{"formula": "SrLa₃Rh₈", "sg": "R3m, no. 160", "case": "neutral rhodium-site vacancy (site 4 of 4), 36 atoms/cell", "xc": "r²SCAN+SOC", "average DOS within approximately ±0.4 eV of the Fermi level [states/eV per atom]": 0.714}
{"formula": "Sr₂MgBi₂(1 1 0)", "sg": "Cmc2₁, no. 36", "case": "d_slab = 18.8 Å", "xc": "r²SCAN", "ionisation energy [eV]": 3.08}